Computed values

1. ScAgCr$_{2}$O$_{8}$ [I$\bar{4}$m2], substitutional Nb impurity at the Cr site ($\mathrm{Nb_{Cr}}$) (site 2 of 2), 1 of 6 replaced: PBEsol+U calculated width of the largest electronic gap close to E$_{F}$ 0.794 eV, calculated energy gap between occupied and unoccupied states 0.000 eV
2. hexagonal Pd2Ge [P-62m]: PET-OMat-S (machine-learned potential) bulk modulus B 149 GPa
3. Gd$_{2}$Co$_{2}$Pb$_{5}$Si [Amm2]: PET-OMat-S (machine-learned potential) formation energy per atom -0.07 eV per atom
4. TiNb$_{3}$Si$_{2}$ [Fmm2]: DFT-LDA calculated band gap 0.00 eV
5. Zr$_{2}$NbCN$_{2}$ [I4/mmm]: DFT-LDA D(E) averaged from about 0.2 eV below to about 0.2 eV above E$_{F}$ 0.304 states/eV per atom
6. Hf2TaNb3N6 [P3m1], Zr substituting for Hf (site 1 of 2), 1 in 8: DFT (PBEsol) D(E) averaged from about 0.4 eV below to about 0.4 eV above E$_{F}$ 0.278 states/eV per atom
7. Rb$_{3}$K$_{2}$LiBi$_{2}$ [R$\bar{3}$m]: DD-r2SCANH calculated band gap 1.08 eV
8. ZnSnF6 [R-3], (10-10) surface, 6.0 Å film: sX-LDA valence band maximum below the vacuum level 10.96 eV